Crystal, Symmetry, System, Method, Remark, Result
VNb2TaO8, "Pm, #6", -, GGA-PBEsol, -, E_form -2.65 eV per atom
SnGaSbTe4, -, two-dimensional crystal, GGA-PBE, -, ⟨dNN⟩ 2.995 angstrom; z_max − z_min of the atomic positions 10.77 angstrom; cell length a 4.284 angstrom; average nearest-neighbor distance at the 6-coordinate Ga site 2.960 angstrom
Ba2ZrTiO6, Fm-3m, -, GGA-PBE, -, computed lowest direct bandgap 2.415 eV
h-boron nitride, "P6_3/mmc, #194", uniaxial [11-20] strain of -2%, r²SCAN, -, electron effective mass m* 0.55 m_e
Ge2PBr, -, sheet, HSE06@PBE, -, ionization potential 5.77 eV
WMoS2Se2, "P-6m2, #187", -, PET-MAD-S 1.6+D3(BJ) (machine-learned potential), -, elastic modulus C44 22.76 GPa; Poisson's ratio νH in the Hill approximation 0.205
La2RuAlO6, "P4/mmm, #123", at 5 GPa, GGA-PBE, -, mean density of states in a window of roughly ±0.2 eV centred on EF 0.302 states/eV per atom; spin polarization around the Fermi energy -23.60 %; maximum local spin moment 0.483 μB
Sn4S2SeTe, "C2/m, #12", "biaxial ε∥ = +0.5%, (100) plane", GGA-PBEsol, -, energy relative to the unstrained structure 0.209 meV atom⁻¹; average of the two in-plane principal stresses (tension taken as positive) 0.356 GPa
alpha-Zr, P63/mmc, -, GGA-PBEsol, -, mean density of states in a window of roughly ±0.2 eV centred on EF 1.022 states/eV per atom; ⟨vF⟩ 3.338 10⁵ m/s
GeSi2N4, P21/m, at 10 GPa, HSE06@PBE, -, computed E_gap 5.62 eV
aluminum oxide, "R-3, #148", -, LAK, doubtful: it includes the strain energy of another functional's geometry, relative total energy (Pna21 phase taken as zero) 68.04 meV atom⁻¹
MnVCrO4, "C2/c, #15", -, PBE+U, -, maximum local spin moment 4.570 μB